Relaxed structures from a DFT study of interstitial H near the interface of GeO2 on Ge(110)

They can include metastable forms and reference structures, such as a clean host or a free molecule. Learned potentials proposed many of the starting structures, and made any amorphous part.

A periodic cell (Ge127H5O71, charge -1), relaxed in r2SCAN:
203
Lattice="11.3532 0 0 0 12.0419 0 -0.2367 0.3268 27.2834" pbc="T T T"
Ge 7.208 3.966 0.639
Ge 2.71 2.076 0.749
Ge 8.429 6.115 0.66
Ge 2.594 6.186 0.764
Ge 2.649 10.097 0.824
Ge 8.368 10.138 0.798
Ge 1.286 0.116 0.901
Ge 7.059 0.142 0.949
Ge 8.631 1.972 0.917
Ge 1.297 4.084 0.877
Ge 7.042 8.117 1.016
Ge 1.179 8.161 1.056
Ge 4.233 2.126 2.714
Ge 5.725 4.093 2.688
Ge 4.223 6.092 2.698
Ge 9.825 6.104 2.778
Ge 4.161 10.095 2.821
Ge 9.775 10.135 2.842
Ge 11.287 0.04 2.933
Ge 5.56 0.072 2.855
Ge 9.962 2.098 2.935
Ge 11.31 4.137 2.928
Ge 5.62 8.105 2.981
Ge 11.187 8.136 3.039
Ge 2.796 2.104 4.756
Ge 7.007 4.101 4.803
Ge 2.825 6.098 4.78
Ge 8.439 6.094 4.833
Ge 1.394 0.067 4.883
Ge 6.998 0.091 4.851
Ge 8.437 2.098 4.853
Ge 1.389 4.115 4.892
Ge 1.367 8.09 4.928
Ge 2.786 10.096 4.857
Ge 8.412 10.132 4.871
Ge 7.024 8.101 4.971
Ge 4.18 2.097 6.807
Ge 9.874 2.094 6.85
Ge 5.618 4.096 6.833
Ge 4.204 6.105 6.837
Ge 9.873 10.113 6.849
Ge -0.057 0.085 6.868
Ge 5.602 0.093 6.856
Ge -0.053 4.103 6.881
Ge 9.866 6.096 6.858
Ge 11.29 8.098 6.908
Ge 4.204 10.107 6.865
Ge 5.622 8.103 6.97
Ge 2.757 2.093 8.822
Ge 7.045 4.093 8.846
Ge 7.054 12.127 8.832
Ge 8.474 2.094 8.859
Ge 1.35 4.112 8.894
Ge 2.783 6.105 8.852
Ge 8.473 6.098 8.901
Ge 1.349 8.095 8.905
Ge 2.765 10.109 8.856
Ge 8.464 10.107 8.868
Ge 1.344 12.12 8.881
Ge 7.048 8.094 8.973
Ge 4.196 2.084 10.807
Ge 5.611 4.091 10.835
Ge 4.225 10.097 10.825
Ge 5.618 12.117 10.805
Ge 9.894 2.119 10.866
Ge -0.054 4.125 10.915
Ge 4.195 6.089 10.873
Ge -0.039 8.105 10.93
Ge 9.88 10.091 10.87
Ge -0.071 12.116 10.895
Ge 9.842 6.112 10.966
Ge 5.625 8.093 10.997
Ge 7.138 12.122 12.714
Ge 2.772 2.059 12.803
Ge 8.445 2.125 12.833
Ge 1.35 4.069 12.931
Ge 6.924 4.09 12.9
Ge 2.792 6.088 12.898
Ge 1.453 8.135 12.899
Ge 2.912 10.137 12.864
Ge 8.473 10.068 12.872
Ge 1.403 12.07 12.857
Ge 8.361 6.101 12.987
Ge 6.964 8.135 13.107
Ge 5.858 0.249 14.732
Ge 9.839 1.941 14.834
Ge 4.174 2.014 14.8
Ge -0.036 8.064 14.838
Ge -0.075 12.006 14.808
Ge 11.182 4 14.893
Ge 5.429 4.12 14.903
Ge 9.896 6.08 14.92
Ge 9.882 10.028 14.857
Ge 4.362 10.356 14.881
Ge 4.128 6.221 14.976
Ge 5.505 8.23 15.231
O 7.017 0.354 16.123
O 3.05 1.613 16.13
O 6.735 3.925 16.1
H 8.994 10.019 16.102
O 3.087 10.675 16.065
O 2.974 6.195 16.334
O 0.838 4.06 16.362
O 0.791 8.12 16.417
O 0.74 11.94 16.389
O 9.083 6.393 16.484
Ge 8.453 1.234 16.715
Ge 2.435 12.137 16.757
O 6.113 8.098 16.913
H 6.328 11.384 17.245
Ge 2.019 7.281 17.311
O 5.601 10.821 17.586
O 11.112 1.931 17.779
Ge 6.897 3.714 17.832
O 9.207 12.079 17.803
Ge 0.233 3.588 17.936
O 8.002 2.386 17.962
Ge 9.136 5.852 18.149
O 2.94 8.536 18.087
Ge 6.094 9.287 18.237
O 10.234 4.545 18.445
O 7.546 5.186 18.487
O 2.73 12.236 18.46
O 5.416 3.212 18.608
O 1.288 6.31 18.563
Ge 10.396 0.758 18.878
O 7.711 9.267 18.894
O 1.528 3.592 19.089
O 9.507 7.157 19.256
O 0.129 11.557 19.444
O 3.821 5.284 19.465
Ge 2.086 5.153 19.624
O 5.076 9.052 19.637
Ge 3.358 8.865 19.758
Ge 1.825 11.718 19.861
Ge 4.807 3.968 20.07
Ge 8.266 8.1 20.078
O 9.859 1.732 20.211
O 2.433 10.185 20.417
O 6.984 7.013 20.467
O 3.106 7.584 20.897
O 6.211 4.397 20.983
O 1.97 0.847 21.128
O 3.683 3.08 21.052
O 1.498 5.382 21.243
O 7.535 0.742 21.366
O 8.766 8.964 21.523
Ge 8.999 1.632 21.714
O 4.68 0.526 21.774
Ge 6.733 5.869 21.768
Ge 3.321 1.612 21.926
Ge 1.961 6.88 21.998
O 8.619 3.225 22.231
O 0.537 7.869 22.175
O 6.295 10.419 22.262
Ge 6.262 12.172 22.391
O 5.384 6.694 22.549
O 8.239 5.791 22.689
Ge 7.719 9.547 22.824
O 10.083 0.984 22.916
O 0.024 10.528 22.942
H 6.268 4.53 23.367
O 2.679 1.866 23.528
O 2.673 6.453 23.537
Ge 0.255 8.92 23.533
Ge 8.761 4.339 23.571
O 8.574 10.789 23.682
Ge 10.15 11.506 23.726
O 6.472 0.794 24.003
O 10.444 4.571 24.033
O 7.228 8.33 23.954
Ge 5.74 7.402 24.096
O 4.569 3.587 24.407
O 10.161 8.418 24.414
O 4.419 8.478 24.582
O 1.597 8.778 24.674
Ge 3.039 2.978 24.855
Ge 6.086 4.443 24.924
H 4.013 12.331 24.933
O 7.878 3.953 25.026
O 1.826 4.251 25.01
Ge 2.07 7.101 25.034
O 0.165 2.154 25.189
Ge 0.111 3.914 25.279
O 5.993 6.207 25.312
Ge 5.462 12.251 25.331
O 10.587 11.61 25.405
O 0.481 6.445 25.542
O 5.973 10.578 25.628
Ge 10.468 7.52 25.888
Ge 4.728 9.418 26.031
Ge 10.875 1.017 26.363
O 3.103 2.103 26.388
O 9.09 6.607 26.395
O 3.094 6.84 26.419
O 3.342 10.334 26.58
O 5.785 4.017 26.672
O 5.855 1.006 26.827
O 9.305 1.687 26.793
H 9.026 10.447 26.85
O 11.065 4.251 26.972
O 10.939 8.621 27.163
O 5.342 8.371 27.266

A periodic cell (Ge127H5O71, charge -1), relaxed in r2SCAN:
203
Lattice="11.3532 0 0 0 12.0419 0 -0.2367 0.3268 27.2834" pbc="T T T"
Ge 2.791 2.211 0.68
Ge 8.54 6.144 0.724
Ge 1.447 4.262 0.789
Ge 8.381 10.14 0.796
Ge 7.015 0.097 0.894
Ge 1.305 0.265 0.879
Ge 7.255 4.019 0.851
Ge 2.664 6.487 0.891
Ge 2.589 10.199 0.921
Ge 8.586 1.954 0.952
Ge 7.094 8.104 1.029
Ge 1.098 8.288 1.177
Ge 4.265 2.175 2.698
Ge 5.717 4.169 2.8
Ge 9.871 6.141 2.842
Ge 4.269 6.199 2.783
Ge 5.584 0.119 2.86
Ge 11.314 0.125 2.927
Ge 9.987 2.172 2.924
Ge 0.043 4.206 2.858
Ge 4.148 10.172 2.873
Ge 9.749 10.239 2.867
Ge 5.663 8.202 3.001
Ge 11.112 8.234 3.126
Ge 2.82 2.158 4.745
Ge 2.827 6.167 4.812
Ge 1.41 0.128 4.888
Ge 7.007 0.176 4.863
Ge 8.469 2.171 4.859
Ge 1.412 4.165 4.871
Ge 7.029 4.161 4.872
Ge 8.45 6.154 4.864
Ge 2.798 10.155 4.907
Ge 8.415 10.229 4.903
Ge 1.367 8.161 4.952
Ge 7.056 8.184 4.989
Ge 4.184 2.153 6.809
Ge -0.039 0.144 6.871
Ge 5.609 0.16 6.862
Ge 9.895 2.149 6.856
Ge -0.036 4.157 6.863
Ge 5.618 4.151 6.867
Ge 4.214 6.166 6.851
Ge 9.883 6.15 6.875
Ge -0.055 8.156 6.927
Ge 4.222 10.165 6.893
Ge 9.892 10.177 6.86
Ge 5.639 8.16 6.977
Ge 7.065 0.134 8.829
Ge 2.761 2.144 8.819
Ge 1.359 0.126 8.88
Ge 8.485 2.142 8.856
Ge 7.058 4.14 8.861
Ge 1.36 4.163 8.881
Ge 8.485 6.144 8.909
Ge 2.79 6.156 8.851
Ge 1.359 8.145 8.912
Ge 2.777 10.156 8.872
Ge 8.474 10.158 8.867
Ge 7.064 8.142 8.975
Ge 4.204 2.125 10.797
Ge 5.619 4.129 10.837
Ge 4.235 10.133 10.832
Ge 5.619 12.156 10.791
Ge 9.907 2.159 10.854
Ge -0.045 4.167 10.9
Ge 4.208 6.128 10.855
Ge -0.032 8.144 10.926
Ge 9.89 10.132 10.864
Ge -0.062 12.156 10.884
Ge 9.852 6.151 10.968
Ge 5.637 8.13 10.99
Ge 7.139 12.153 12.69
Ge 2.778 2.095 12.789
Ge 8.448 2.15 12.806
Ge 1.415 12.103 12.838
Ge 1.359 4.103 12.912
Ge 6.94 4.118 12.89
Ge 2.807 6.118 12.866
Ge 1.457 8.159 12.886
Ge 8.473 10.102 12.853
Ge 2.911 10.163 12.862
Ge 8.369 6.13 12.984
Ge 6.974 8.166 13.094
Ge 5.852 0.269 14.7
Ge 4.183 2.046 14.78
Ge 9.839 1.951 14.797
Ge -0.049 8.082 14.805
Ge 9.883 10.052 14.83
Ge -0.067 12.024 14.777
Ge 11.179 4.007 14.862
Ge 5.455 4.138 14.887
Ge 9.895 6.089 14.92
Ge 4.16 6.239 14.923
Ge 4.363 10.378 14.869
Ge 5.522 8.258 15.21
O 7.01 0.365 16.088
O 3.064 1.655 16.116
O 6.754 3.939 16.094
H 9 10.035 16.078
O 3.122 10.714 16.081
O 2.94 6.174 16.216
O 0.834 3.999 16.327
O 0.796 8.163 16.371
O 0.758 11.961 16.352
O 9.079 6.371 16.489
Ge 8.46 1.224 16.672
Ge 2.446 12.18 16.737
O 6.179 8.134 16.871
Ge 2.025 7.275 17.213
H 6.349 11.4 17.224
O 5.638 10.85 17.615
O 9.196 12.027 17.725
O 11.082 1.886 17.774
Ge 6.906 3.68 17.818
O 8.016 2.356 17.94
Ge 0.233 3.535 17.902
O 3.008 8.504 17.95
Ge 9.141 5.804 18.143
Ge 6.127 9.299 18.216
O 2.711 0.256 18.445
O 10.241 4.499 18.422
O 1.287 6.276 18.428
O 7.555 5.137 18.515
O 5.422 3.158 18.573
Ge 10.385 0.662 18.825
O 7.74 9.262 18.893
O 1.556 3.56 19.016
O 9.495 7.093 19.273
O 3.809 5.216 19.444
O 0.134 11.461 19.352
Ge 2.061 5.149 19.54
Ge 3.36 8.822 19.638
O 5.081 9.013 19.582
Ge 1.813 11.671 19.805
Ge 4.772 3.882 20.03
Ge 8.273 8.076 20.061
O 9.828 1.534 20.207
O 2.455 10.144 20.313
O 6.919 7.042 20.426
O 2.996 7.498 20.679
O 3.672 2.962 20.997
O 6.153 4.309 21.003
O 1.925 0.754 21.124
O 1.323 5.407 21.081
O 7.448 0.737 21.442
O 8.791 8.873 21.529
O 4.662 0.356 21.625
Ge 6.66 5.843 21.645
Ge 8.981 1.515 21.713
Ge 3.345 1.473 21.838
Ge 1.827 6.901 21.845
O 0.463 7.97 22.032
O 8.806 3.192 22.087
O 6.322 10.284 22.167
Ge 6.189 12.021 22.387
O 5.327 6.467 22.588
O 8.073 5.686 22.671
Ge 7.723 9.447 22.815
O 9.986 0.882 22.977
O 0.031 10.495 23.077
O 2.579 6.45 23.302
O 2.919 1.747 23.503
Ge 8.659 4.232 23.462
Ge 0.317 8.84 23.543
O 8.546 10.646 23.751
Ge 10.103 11.413 23.813
O 7.195 8.199 23.888
O 6.254 0.509 24.041
Ge 5.731 7.279 24.073
O 10.195 4.592 24.217
O 4.604 3.781 24.296
O 10.246 8.279 24.442
O 7.468 3.64 24.61
O 1.729 4.126 24.563
O 4.33 8.169 24.642
O 1.704 8.665 24.578
Ge 3.072 3.018 24.696
Ge 2.358 6.99 25.001
H 3.82 12.131 24.998
O 0.102 2.121 25.116
Ge 0.108 3.884 25.196
Ge 5.973 4.342 25.214
O 6.166 6.073 25.253
Ge 5.256 11.894 25.37
H 3.201 5.808 25.505
O 10.454 11.623 25.504
O 0.677 6.385 25.591
O 5.718 10.222 25.628
Ge 10.641 7.41 25.916
Ge 4.449 9.057 26.219
O 3.199 2.311 26.3
Ge 10.816 1.073 26.367
O 9.247 6.51 26.488
O 2.948 7.786 26.717
O 5.762 0.792 26.77
O 9.293 1.871 26.779
O 3.443 10.406 26.809
O 5.763 3.975 26.904
O -0.116 4.209 26.919
H 9.07 10.456 26.874
O 10.98 8.597 27.17
O 5.467 8.091 27.267

A periodic cell (Ge127H5O71, charge -1), relaxed in r2SCAN:
203
Lattice="11.3532 0 0 0 12.0419 0 -0.2367 0.3268 27.2834" pbc="T T T"
Ge 2.755 2.179 0.703
Ge 2.649 6.175 0.666
Ge 8.52 6.177 0.701
Ge 7.315 3.992 0.842
Ge 8.419 10.103 0.806
Ge 7.052 0.065 0.879
Ge 1.322 0.208 0.898
Ge 1.302 4.14 0.861
Ge 7.018 8.126 0.938
Ge 8.624 1.91 0.959
Ge 1.379 8.272 0.963
Ge 2.802 10.301 1.017
Ge 4.269 2.155 2.697
Ge 4.229 6.115 2.669
Ge 5.597 0.096 2.84
Ge 5.747 4.138 2.78
Ge 9.904 6.158 2.801
Ge 9.856 10.133 2.822
Ge -0.02 0.077 2.937
Ge 11.322 4.143 2.912
Ge 5.617 8.137 2.937
Ge 9.976 2.1 2.959
Ge -0.02 8.166 2.957
Ge 4.18 10.152 3.017
Ge 2.831 2.127 4.749
Ge 7.047 0.118 4.828
Ge 2.856 6.117 4.768
Ge 8.488 6.141 4.839
Ge 8.462 10.148 4.841
Ge 1.426 0.092 4.902
Ge 8.472 2.123 4.881
Ge 1.416 4.133 4.873
Ge 7.064 4.137 4.852
Ge 1.404 8.109 4.931
Ge 7.047 8.132 4.925
Ge 2.805 10.12 4.996
Ge 5.646 0.109 6.842
Ge 4.222 2.115 6.797
Ge 4.235 6.125 6.826
Ge 9.902 10.131 6.838
Ge -0.035 0.109 6.874
Ge 9.908 2.118 6.868
Ge -0.021 4.125 6.871
Ge 5.652 4.122 6.855
Ge 9.896 6.118 6.87
Ge -0.036 8.115 6.901
Ge 5.66 8.121 6.949
Ge 4.247 10.128 6.944
Ge 2.789 2.109 8.811
Ge 2.813 6.125 8.841
Ge 7.085 12.145 8.824
Ge 8.501 2.113 8.867
Ge 1.383 4.13 8.883
Ge 7.074 4.111 8.862
Ge 8.502 6.113 8.91
Ge 1.377 8.111 8.899
Ge 2.792 10.125 8.903
Ge 8.491 10.122 8.856
Ge 1.374 12.137 8.882
Ge 7.077 8.107 8.96
Ge 4.22 2.096 10.802
Ge 5.632 4.104 10.838
Ge 5.639 12.129 10.793
Ge 9.923 2.133 10.865
Ge -0.023 4.138 10.905
Ge 4.22 6.103 10.863
Ge -0.014 8.115 10.92
Ge 4.251 10.108 10.855
Ge 9.907 10.103 10.858
Ge -0.047 12.13 10.889
Ge 9.87 6.122 10.971
Ge 5.653 8.104 10.987
Ge 7.159 12.13 12.697
Ge 2.794 2.071 12.798
Ge 8.464 2.131 12.82
Ge 1.427 12.081 12.849
Ge 1.373 4.08 12.924
Ge 6.949 4.098 12.896
Ge 2.818 6.096 12.884
Ge 1.469 8.137 12.892
Ge 2.925 10.142 12.879
Ge 8.496 10.078 12.855
Ge 8.384 6.107 12.99
Ge 6.991 8.144 13.095
Ge 5.87 0.25 14.708
Ge 9.857 1.938 14.813
Ge 4.198 2.023 14.794
Ge -0.029 8.063 14.822
Ge 9.902 10.034 14.839
Ge -0.049 12.009 14.796
Ge 11.193 3.996 14.877
Ge 5.461 4.124 14.897
Ge 9.907 6.076 14.932
Ge 4.375 10.362 14.881
Ge 4.16 6.226 14.956
Ge 5.529 8.241 15.214
O 7.026 0.354 16.099
O 3.086 1.622 16.134
O 6.774 3.931 16.092
H 9.008 10.018 16.081
O 3.129 10.681 16.095
O 2.985 6.194 16.296
O 0.839 4.023 16.352
O 0.808 8.135 16.394
O 0.773 11.95 16.373
O 9.106 6.371 16.509
Ge 8.471 1.219 16.685
Ge 2.466 12.149 16.76
O 6.141 8.115 16.895
H 6.354 11.392 17.233
Ge 2.031 7.278 17.275
O 5.631 10.845 17.607
O 9.211 12.027 17.742
O 11.095 1.895 17.781
Ge 6.919 3.681 17.818
Ge 0.238 3.545 17.924
O 8.026 2.354 17.953
O 2.948 8.527 18.06
Ge 9.149 5.811 18.165
Ge 6.105 9.296 18.225
O 10.256 4.512 18.464
O 7.56 5.141 18.516
O 1.299 6.285 18.505
O 2.741 12.26 18.467
O 5.423 3.175 18.562
Ge 10.407 0.662 18.831
O 7.723 9.253 18.889
O 1.564 3.558 19.038
O 9.478 7.098 19.305
O 3.837 5.258 19.438
O 0.157 11.458 19.351
Ge 2.095 5.131 19.57
O 5.076 9.037 19.61
Ge 3.36 8.84 19.735
Ge 1.824 11.684 19.838
Ge 4.799 3.915 20.022
Ge 8.246 8.084 20.077
O 9.881 1.534 20.226
O 2.454 10.168 20.406
O 6.893 7.053 20.456
O 3.09 7.55 20.857
O 3.657 3.04 20.986
O 6.195 4.303 20.985
O 1.895 0.819 21.119
O 1.444 5.364 21.159
O 7.43 0.774 21.343
O 8.739 8.907 21.543
O 4.61 0.431 21.559
Ge 8.953 1.547 21.682
Ge 6.675 5.834 21.665
Ge 3.309 1.557 21.833
Ge 1.899 6.858 21.934
O 8.787 3.225 22.046
O 0.481 7.871 22.063
O 6.275 10.36 22.099
Ge 6.149 12.098 22.297
O 5.319 6.367 22.623
O 8.106 5.706 22.672
Ge 7.63 9.493 22.797
O -0.098 10.51 22.918
O 9.886 0.931 23.015
O 2.586 6.363 23.44
O 2.866 1.866 23.491
Ge 8.667 4.235 23.45
Ge 0.25 8.893 23.458
O 7.093 8.229 23.84
O 8.454 10.684 23.753
Ge 10.027 11.423 23.769
O 6.194 0.699 23.909
Ge 5.672 7.252 24.089
O 10.222 4.539 24.192
O 4.59 3.845 24.338
O 10.213 8.39 24.424
O 1.705 8.84 24.445
O 7.476 3.645 24.596
O 4.244 8.115 24.605
Ge 3.069 3.076 24.749
O 1.737 4.204 24.747
Ge 2.366 7.228 24.947
H 3.814 0.394 25.111
O 0.173 2.083 25.157
Ge 0.087 3.837 25.23
Ge 5.996 4.361 25.23
O 5.53 10.363 25.198
O 6.229 6.085 25.259
Ge 5.263 12.096 25.287
O 10.493 11.576 25.439
O 0.708 6.595 25.562
Ge 10.646 7.56 25.914
Ge 4.416 9.339 26.128
O 3.229 2.345 26.343
O 3.201 6.465 26.338
H 2.943 8.926 26.349
Ge 10.852 0.99 26.363
O 9.275 6.649 26.497
O 6.052 0.847 26.633
O 9.348 1.805 26.797
H 9.056 10.425 26.843
O 5.81 3.957 26.91
O -0.227 4.266 26.908
O 5.491 8.267 27.03
O 11.107 8.765 27.112
O 3.998 10.787 27.258

A periodic cell (Ge127H5O71, charge +1), relaxed in r2SCAN:
203
Lattice="11.3532 0 0 0 12.0419 0 -0.2367 0.3268 27.2834" pbc="T T T"
O 5.662 8.057 0.021
Ge 2.78 2.123 0.698
Ge 2.646 6.163 0.727
Ge 8.443 6.117 0.766
Ge 2.648 10.104 0.82
Ge 8.434 10.128 0.816
Ge 7.097 0.125 0.911
Ge 1.335 0.156 0.865
Ge 8.67 1.954 0.942
Ge 7.244 3.965 0.903
Ge 1.318 4.079 0.897
Ge 1.206 8.136 0.985
Ge 7.099 8.129 1.133
Ge 4.252 2.122 2.713
Ge 4.252 6.104 2.713
Ge 5.593 0.076 2.824
Ge 5.718 4.094 2.838
Ge 9.88 6.108 2.822
Ge 4.165 10.112 2.823
Ge 9.85 10.145 2.842
Ge 0.005 0.058 2.928
Ge 10.005 2.093 2.949
Ge -0.005 4.136 2.953
Ge 5.623 8.127 3.036
Ge 11.254 8.132 3.012
Ge 7.028 0.089 4.833
Ge 2.826 2.104 4.766
Ge 2.842 6.107 4.791
Ge 1.427 0.075 4.9
Ge 8.469 2.093 4.862
Ge 1.425 4.115 4.911
Ge 7.055 4.106 4.887
Ge 8.471 6.108 4.861
Ge 1.401 8.102 4.926
Ge 2.814 10.108 4.873
Ge 8.459 10.14 4.862
Ge 7.06 8.116 5.001
Ge 5.635 0.097 6.845
Ge 4.215 2.101 6.812
Ge 4.238 6.115 6.841
Ge -0.033 0.092 6.876
Ge 9.902 2.098 6.859
Ge -0.031 4.109 6.889
Ge 5.642 4.103 6.88
Ge 9.898 6.107 6.878
Ge -0.038 8.11 6.904
Ge 4.236 10.115 6.874
Ge 9.901 10.123 6.852
Ge 5.652 8.114 6.991
Ge 2.781 2.1 8.821
Ge 2.805 6.116 8.848
Ge 7.08 12.134 8.823
Ge 8.495 2.102 8.861
Ge 1.379 4.12 8.894
Ge 7.074 4.103 8.875
Ge 8.496 6.108 8.915
Ge 1.375 8.105 8.898
Ge 2.788 10.118 8.859
Ge 8.486 10.117 8.866
Ge 1.372 12.128 8.883
Ge 7.076 8.104 8.988
Ge 4.219 2.094 10.805
Ge 5.629 4.101 10.848
Ge 4.244 10.106 10.828
Ge 5.632 12.126 10.788
Ge 9.921 2.13 10.858
Ge -0.03 4.136 10.91
Ge 4.217 6.101 10.869
Ge -0.02 8.114 10.917
Ge 9.905 10.102 10.863
Ge -0.052 12.128 10.888
Ge 9.867 6.122 10.973
Ge 5.643 8.104 11
Ge 7.156 12.132 12.686
Ge 2.791 2.072 12.799
Ge 8.463 2.131 12.814
Ge 1.42 12.087 12.847
Ge 1.376 4.083 12.92
Ge 6.951 4.1 12.901
Ge 2.814 6.103 12.891
Ge 1.459 8.138 12.887
Ge 2.906 10.145 12.854
Ge 8.489 10.081 12.856
Ge 8.376 6.115 12.99
Ge 6.985 8.15 13.101
Ge 5.861 0.254 14.691
Ge 9.863 1.94 14.805
Ge 4.195 2.031 14.795
Ge -0.036 8.073 14.822
Ge 9.891 10.039 14.841
Ge -0.052 12.005 14.797
Ge 11.189 4.007 14.862
Ge 5.456 4.135 14.895
Ge 9.902 6.082 14.928
Ge 4.36 10.371 14.854
Ge 4.162 6.238 14.964
Ge 5.527 8.265 15.216
O 7.029 0.332 16.077
O 3.074 1.635 16.131
O 6.765 3.969 16.101
H 8.999 10.023 16.083
O 3.165 10.693 16.119
O 0.838 4.062 16.339
O 2.991 6.19 16.31
O 0.827 8.166 16.382
O 0.778 11.921 16.371
O 9.086 6.346 16.507
Ge 8.462 1.214 16.664
Ge 2.466 12.157 16.755
O 6.167 8.202 16.893
H 6.338 11.457 17.233
Ge 2.038 7.296 17.261
O 11.131 1.898 17.736
O 5.647 10.948 17.712
O 9.215 12.043 17.741
Ge 6.919 3.684 17.813
O 8.005 2.343 17.937
Ge 0.242 3.554 17.897
O 2.985 8.523 18.052
Ge 9.152 5.796 18.161
Ge 6.119 9.368 18.23
O 2.715 0.249 18.47
O 10.271 4.514 18.48
O 1.288 6.336 18.513
O 5.427 3.182 18.58
O 7.575 5.117 18.558
Ge 10.413 0.703 18.805
O 7.737 9.299 18.912
O 1.558 3.575 19.029
O 9.487 7.096 19.296
O 3.816 5.287 19.444
O 0.126 11.504 19.411
Ge 2.07 5.152 19.543
O 5.1 9.072 19.623
Ge 3.385 8.871 19.715
Ge 1.814 11.696 19.836
Ge 4.759 3.926 20.003
Ge 8.26 8.092 20.044
O 9.897 1.668 20.159
O 6.911 7.051 20.428
O 2.441 10.171 20.385
O 3.139 7.609 20.891
O 3.625 3.039 20.965
O 6.086 4.333 21.064
O 1.926 0.782 21.164
O 1.45 5.403 21.151
O 7.547 0.664 21.291
O 8.756 8.869 21.546
Ge 9.007 1.566 21.627
Ge 6.643 5.861 21.637
O 4.665 0.487 21.672
Ge 3.312 1.577 21.845
Ge 1.921 6.899 21.895
O 8.616 3.192 22.075
O 0.493 7.874 22.136
O 6.281 10.376 22.239
Ge 6.242 12.137 22.295
O 5.359 6.58 22.625
O 7.97 5.693 22.787
Ge 7.729 9.552 22.794
O 10.044 0.99 22.91
O 0.029 10.513 23.004
O 2.622 6.419 23.434
O 2.834 1.934 23.494
Ge 8.568 4.186 23.487
Ge 0.205 8.876 23.531
O 8.567 10.786 23.663
Ge 10.141 11.516 23.732
O 6.425 0.808 23.892
O 7.232 8.374 23.995
Ge 5.93 7.265 24.095
O 10.139 4.457 24.189
O 4.527 3.941 24.373
O 10.089 8.368 24.385
O 7.412 3.641 24.691
O 1.508 8.585 24.695
Ge 3.02 3.116 24.765
H 3.996 0.32 24.946
O 1.719 4.316 24.865
Ge 1.854 6.844 24.925
O 4.507 8.192 24.855
O 0.229 2.162 25.186
Ge 5.466 12.268 25.246
Ge 0.021 3.91 25.297
Ge 5.938 4.368 25.296
O 6.172 6.112 25.349
O 5.972 10.558 25.425
O 10.53 11.646 25.417
O 0.275 6.28 25.464
H 4.042 7.493 25.464
Ge 10.353 7.471 25.867
Ge 4.831 9.492 26.139
O 3.033 6.68 26.236
O 3.225 2.32 26.313
Ge 10.875 1.049 26.362
O 8.975 6.585 26.416
O 3.388 10.336 26.571
O 5.941 0.974 26.738
O 9.335 1.833 26.743
H 9.04 10.384 26.832
O 5.706 4.01 26.974
O 11.072 4.213 27.009
O 10.933 8.533 27.121
